{"formula": "Zn8SeTe7", "sg": "P3m1", "xc": "DFT-HSE06", "calculated width of the largest electronic gap close to E_F [eV]": 1.646, "calculated gap between the highest occupied and lowest unoccupied levels [eV]": 1.646}
{"formula": "GaBP2", "sg": "Pmc21", "case": "neutral B-on-Ga antisite, 32-atom cell, from the pure elements", "xc": "PET-OMat-S+D3(BJ) (machine-learned potential)", "formation energy [eV]": 0.36}
{"formula": "ScZr8", "case": "(10-10) film, about 7 Å thick ({11-20} on the underlying hexagonal axes), with Ta for the outermost Zr", "xc": "DFT-HSE06", "density of states N(E) averaged over approximately E_F ± 0.2 eV [states/eV per atom]": 1.376}
{"formula": "Ni4AlGe", "sg": "Pmc2_1", "case": "Tl-for-Al substitution, 1 in 4", "xc": "OFR2", "remark": "doubtful: it includes the strain energy of another functional's geometry", "substitution energy E_sub [eV]": 2.75}
{"formula": "Mg4ZnSSe4", "sg": "P1", "xc": "DFT-PBEsol", "density ρ [g/cc]": 3.444, "average nearest-neighbour interatomic distance [angstrom]": 2.454, "lattice parameter along the a axis [angstrom]": 5.822, "unit cell dimension b [angstrom]": 7.106, "c-axis length [angstrom]": 7.129, "average distance from Zn to its 4 nearest neighbors [angstrom]": 2.428}
{"formula": "CrCo5As", "sg": "P4/mmm", "xc": "DFT-PBEsol", "lattice parameter along the a axis [angstrom]": 3.541, "c-axis length [angstrom]": 6.254}
{"formula": "TlSe-type InGaSe2", "case": "neutral In vacancy defect, 32-atom cell, from the pure elements", "xc": "DFT-r2SCAN", "remark": "doubtful: a reported test of magnetic order or of stability may not show what is said of it", "formation energy [eV]": 1.27}
{"formula": "SnGe4Si", "sg": "P1", "case": "Pb-for-Sn substitution (next to 2 Ge and 2 Si), 1 in 4", "xc": "optPBE-vdW", "remark": "doubtful: it includes the strain energy of another functional's geometry", "substitution energy E_sub [eV]": 0.68}
{"formula": "ErTiSi", "sg": "P4/nmm", "xc": "DFT-HSE06", "total magnetic moment per atom [Bohr magnetons per atom]": 1.15}
{"formula": "Ti2Au3(100) slab", "sg": "P4/nmm", "case": "11.8 Å film", "xc": "DFT-r2SCAN", "total magnetic moment per atom [Bohr magnetons per atom]": 0.18}
{"formula": "CaY6Se8", "sg": "Fm-3m", "case": "neutral B interstitial, 60-atom cell", "xc": "HISS", "remark": "doubtful", "density of states N(E) averaged over approximately E_F ± 0.4 eV [states/eV per atom]": 0.284}
{"formula": "Mg8PdAu2(001) slab", "sg": "Immm", "case": "12.5 Å film", "xc": "DFT (LDA)", "remark": "doubtful: it includes the strain energy of another functional's geometry", "surface energy per unit area [J/m2]": 1.25}
{"formula": "TiPt2Zn2(001) slab", "sg": "C2/m", "case": "4.4 Å film", "xc": "DFT-HSE06", "remark": "doubtful: it includes the strain energy of another functional's geometry", "surface energy per unit area [J/m2]": 1.38}
{"formula": "TiNb5Co8Ag2", "sg": "P2/m", "xc": "DFT-r2SCAN", "remark": "doubtful", "E_form [eV/atom]": -0.04}
{"formula": "YSnSe2O", "sg": "P4/nmm", "case": "neutral antisite Se on the Sn sublattice, 30-atom cell", "xc": "HISS", "remark": "doubtful", "density of states N(E) averaged over approximately E_F ± 0.4 eV [states/eV per atom]": 0.140}
{"formula": "BeCdSSe", "sg": "P3m1", "case": "neutral Cd vacancy defect, 36-atom cell, from the pure elements", "xc": "DFT (LDA)", "remark": "doubtful: it includes the strain energy of another functional's geometry", "formation energy [eV]": 1.76}
{"formula": "AgBO2", "sg": "C2/c", "case": "(001) surface, 11.4 Å film", "xc": "DFT-HSE06", "calculated electronic band gap [eV]": 3.46}
{"formula": "ZrGeO4(010) slab", "sg": "P2_1/c", "case": "9.3 Å film", "xc": "DFT-r2SCAN", "calculated electronic band gap [eV]": 3.50}
{"formula": "Ca4Mg5Sc(110) slab", "sg": "P4/mmm", "case": "8.0 Å film", "xc": "MACE-MPA-0 (machine-learned potential)", "surface energy per unit area [J/m2]": 0.57}
{"formula": "chalcopyrite-type CuPN2", "case": "As-for-P substitution, 1 in 10", "xc": "DSH", "calculated width of the largest electronic gap close to E_F [eV]": 4.135, "calculated gap between the highest occupied and lowest unoccupied levels [eV]": 4.135}
{"formula": "BaAsF(001) slab", "sg": "Cmcm", "case": "4.3 Å film", "xc": "DFT-PBEsol", "surface energy per unit area [J/m2]": 0.55}
{"formula": "Y2SiSe(11-20) slab", "sg": "R-3m", "case": "6.1 Å film", "xc": "DFT (LDA)", "electron work function [eV]": 3.42}
{"formula": "TaW2MoP4(11-20) slab", "sg": "P-6m2", "case": "6.5 Å film", "xc": "optB88-vdW", "electron work function [eV]": 4.78}
{"formula": "ZnIn4P4S(11-20) slab", "sg": "R3m", "case": "4.1 Å film", "xc": "WC", "conduction band minimum below the vacuum level [eV]": 3.59}